Calculated properties

compound, system, method, remark, log10(k/s⁻¹) from the adsorbed state at 250 °C
a-SiO2 slab with 4.1 surface OH per nm², "reaction [C4H10O2Si]H* + Ru(EtCp)2 → [C4H10O2Si]Ru(EtCp)* + EtCpH (Ru(EtCp)2 = bis(ethylcyclopentadienyl)ruthenium) at a full inhibitor layer of butyltrihydroxysilane (bound by Si(nBu)(OH)3 + H* → SiC4H11O2* + H2O; 2.8 per nm²), less one molecule per cell,, 1.45 nm² cell, gas at 10 Pa", transition-state theory on rev-vdW-DF2//r²SCAN+rVV10, not checked against measurements; an unconfirmed saddle; one patch of a glass that a learned potential made; the slab has a lower form; with estimated vibrations, -9.0